First-principles data

At the r²SCAN + one-dimensional multiphonon theory with HSE06 coupling level, a pair made of B on the C site and a Si vacancy defect (BC–VSi) in 4H-silicon carbide (P6_3mc) (hexagonal (h) Si site and quasicubic (k) C site, spin moment 1 μB (q = +2) and 0 μB (q = +1), metastable at q = +1) (remark: it has rearranged away from the named sites; a lower state was found; one charge is never the lowest (negative U); the same atoms are lower as another defect; other routes probably dominate; such values missed their lab check badly, and real capture can be far faster) shows a direct multiphonon-emission cross section for valence-band hole capture at 300 K, q = +1 of 4.2e-21 cm².
At the HISS + one-dimensional multiphonon theory with HSE06 coupling level, Be on Ga's site next to a vacancy of Ga in wurtzite GaN (P63mc) (net spin 3 μB at charge -1 and 2 μB at charge -2, in a metastable form at charge -2) (remark: the spin is unsure; from an extrapolated curve; such values missed their lab check badly, and real capture can be far faster) shows an electron trapping cross-section at 300 K, direct multiphonon mechanism, trap charge -1 before capture of 1e-24 cm².
According to DD-r²SCAN + one-dimensional multiphonon theory with HSE06 coupling, Ni on the Ti site (NiTi) in rutile titania (P4_2/mnm) (spin magnetic moments of 1 and 2 μB in charge states -1 and -2, respectively) (remark: depends on the cell's size; such values missed their lab check badly, and real capture can be far faster) has an electron trapping cross-section at 300 K, direct multiphonon mechanism, trap charge -1 before capture of 1.2e-19 cm².
According to HSE06 + one-dimensional multiphonon theory, Sn on Hf's site next to Ta on Hf's site in monoclinic HfO2 (P21/c) (net spin 1 μB at charge -2 and 2 μB at charge -3) (remark: the pair isn't bound at some charges; depends on where the coupling is taken; such values missed their lab check badly, and real capture can be far faster) has an electron trapping cross-section at 300 K, direct multiphonon mechanism, trap charge -2 before capture of 1.2e-21 cm², an electron trapping cross-section at 150 K, direct multiphonon mechanism, trap charge -2 before capture of 1.5e-23 cm², an electron trapping cross-section at 450 K, direct multiphonon mechanism, trap charge -2 before capture of 1.1e-20 cm², an electron capture coefficient C_n at 300 K by direct multiphonon capture, initial charge state -2 of 1.1e-14 cm³/s and an apparent activation energy for thermally activated electron capture, from σ_n(T) near 300 K, capture at charge -2 of 0.15 eV.
According to DD-r²SCAN + one-dimensional multiphonon theory with HSE06 coupling, Y on the In site (YIn) in c-indium(III) oxide (indium site having 6 oxygen neighbours, mean distance 2.19 Å, excess of spin-up over spin-down worth 1 μB at charge +1 and 0 μB at charge 0) (remark: the host also self-traps holes; from an extrapolated curve; such values missed their lab check badly, and real capture can be far faster) has a direct multiphonon-emission cross section for valence-band hole capture at 300 K, q = 0 of 9.2e-16 cm².
According to HISS + one-dimensional multiphonon theory with HSE06 coupling, N on O's site next to Sn on Ga's site in InGaZnO4 (P2/m) (with its cations ordered, on the O site with 2 Ga + 2 Zn neighbours at a mean 2.03 Å, net spin 1 μB at charge +1 and 0 μB at charge 0, in a metastable form at charge 0) (remark: depends on where the coupling is taken; such values missed their lab check badly, and real capture can be far faster) has a direct multiphonon-emission cross section for valence-band hole capture at 300 K, q = 0 of 1.8e-16 cm².
At the r²SCAN + one-dimensional multiphonon theory with HSE06 coupling level, As on the Ga site (AsGa) in monoclinic gallium(III) oxide (Ga site with 6 O ligands, mean bond length 2.00 Å, net spin moment 1 μB when the charge is +1 and 0 μB when it is 0, metastable geometry at charge +1) (remark: one charge is never the lowest (negative U); the host also self-traps holes; depends on where the coupling is taken; such values missed their lab check badly, and real capture can be far faster) shows a direct multiphonon-emission cross section for valence-band hole capture at 300 K, q = 0 of 7.5e-19 cm².